formula; space group; system; theory; remark; result
hexagonal AlN (P63mc) with Sc substituting for 2.78% of the Al atoms (1.3×10²¹ cm⁻³); -; periodic dopants in charge state q = 0, undoped lattice parameters from r2SCAN, w/o SOC; TASK on r2SCAN geometries; the same calculation in HSE06 missed its lab check; calculated change in Eg with doping (host-like valence edge to host-like conduction edge) 0.057 eV
β-silicon nitride; -; pair made of a Mg dopant on a Si site and a P dopant on a Si site, charge +1, spin 1, about C1 symmetry, nucleus: Si with 4 N at 1.71 to 1.74 Å, 4.57 Å from the atom with the most spin; PBEsol on HSE06 geometries; -; local spin population from Voronoi analysis 0.000 electrons
zinc blende GaN with Mg on 25% of the cation sites and W on 8.33% of the cation sites; -; stress-free, one quasi-random Ga32Mg12W4N48 cell; DFT-PBEsol; not checked against measurements; total energy difference with respect to the wurtzite phase -22.5 meV per formula unit
beta-gallium oxide; -; pair made of an Al dopant on a Ga site and a Be dopant on a Ga site, charge 0, at a 6-fold site of Ga and a 4-fold site of Ga, C1 symmetry, atom: the defect's Be, with 4 O as neighbours; DFT-r2SCAN; -; "single-atom spring constant k_max along the stiffest direction with all other atoms clamped 15.9 eV/Å²; self-force constant along the middle principal axis with the rest of the lattice frozen 13.2 eV/Å²; on-site force constant along the softest direction (all other atoms fixed) 4.28 eV/Å²"
In-Ga-Zn oxide (amorphous, 2:1:3 metal atomic ratio); -; "O atom (bonded to 4 Zn; 3.54 Å from the defect) at an O vacancy holding two H (charge +2; as one H on metal and a hydroxyl; the missing O was bonded to 3 In and 1 Zn; nearest metals In at 2.1 Å, In at 2.1 Å, Zn at 2.5 Å, In at 2.6 Å and Zn at 3.2 Å)"; DFT-r2SCAN; "not checked against measurements; a learned potential made the glass; without the cell's charged background, about 0.2 eV higher per unit of positive charge; with the core hole its sign may differ"; "ΔEB(O 1s, initial state) with respect to the pristine-film O average -0.03 eV; initial-state O 1s core-level binding energy shift relative to the same atom in the defect-free structure 0.03 eV"
Ru diffusion along the Σ3 (112)[1-10] symmetric tilt grain boundary in fcc Cu; -; -; DFT-PBEsol; the same calculation in r2SCAN missed its lab check; "activation energy for migration of the Ru–vacancy pair on Cu sites along [11̄0] 0.74 eV; activation energy for migration of the Ru–vacancy pair on Cu sites along [111̄] 1.08 eV; migration energy of the Ru interstitial or interstitialcy along [111̄] 1.08 eV"
m-zirconia; -; pair made of a Ge dopant on a Zr site and a La dopant on a Zr site, charge -1, atom: O with 1 Ge at 1.83 Å, 1 Zr at 2.14 Å and 1 La at 2.34 Å, 1.8 Å from the defect; PBEsol ΔSCF on r2SCAN geometries; such values missed their lab check; "O 1s core-level shift relative to the same site in the perfect crystal -0.21 eV; O 1s core-level shift with respect to the site-averaged pristine bulk value -0.44 eV"
a free-standing (100) film of 8 cation layers cut from tetragonal (P42/nmc) Hf0.5Zr0.5O2; -; indexed on a 3.6 × 3.6 × 5.2 Å cell, Hf and Zr in alternate planes, with 1 × (O replaced by 2 Cl) on each face per 37 Å² cell; r2SCAN+rVV10; not checked against measurements; "interlayer relaxation between cation layers 1 and 2 relative to the bulk (numbered from the surface, averaged over both faces) -13.7 %; interlayer relaxation between cation layers 2 and 3 relative to the bulk (numbered from the surface, averaged over both faces) 8.3 %; interlayer relaxation between cation layers 3 and 4 relative to the bulk (numbered from the surface, averaged over both faces) -2.8 %; interlayer relaxation between cation layers 4 and 5 relative to the bulk (numbered from the surface, averaged over both faces) 2.0 %"
amorphous In-Zn oxide (In:Zn = 2:1); -; In atom (bonded to 6 O at 2.12 to 2.22 Å), defect-free, quenched sample 4; r2SCAN with semicore states; "such values missed their lab check, which had only other elements; a learned potential made the glass"; ¹¹⁵In NMR quadrupolar coupling parameter C_Q 158 MHz
bare bixbyite Y2O3(111); -; "C atom (in C3H9Si; bonded to 3 H and Si; one of 2 alike) of reacted SiMe3Cl (split into C3H9Si (on O and Y) and Cl (on Y)), coverage 0.52 per nm²"; r2SCAN on r2SCAN+rVV10 geometries; other products may be lower; "initial-state Bader charge of C (no core hole) -0.79 e; final-state partial charge on C from Bader analysis, including the charge of the core hole -1.43 e; number of electrons gained by the adsorbate on core-hole formation from Bader analysis, which overestimates the charge transfer 0.10; highest minus lowest initial-state C 1s core-level shift (CLS) among like atoms 0.11 eV"
clean Ta(110) single-crystal surface; -; ordered monolayer of the sulfonic acid C18H38O3S (R-SO3H → RSO3* + ½ H2, R = octadecyl), coverage 3.72 molecules nm⁻², 2 per surface cell; optB88-vdW on rev-vdW-DF2 geometries; not checked against measurements; per-molecule reaction energy ΔEr (from the uncoated surface and gaseous reactant, ΔEr < 0 favorable) -4.70 eV
zinc-blende gallium arsenide; F4̄3m; pair made of a S dopant on an As site and a Si dopant on a Ga site, charge 0, atom: S with 3 Ga at 2.34 to 2.35 Å, part of the defect; r2SCAN ΔSCF; "such values missed their lab check, which had only other elements; one k-point can split like atoms by about 0.3 eV"; "S 2p XPS chemical shift vs. S on the As site (q = +1) -1.20 eV; S 2p initial-state CLS vs. S_As (q = +1) -1.31 eV; final-state screening term in ΔEB(S 2p) relative to S_As(q = +1) 0.11 eV"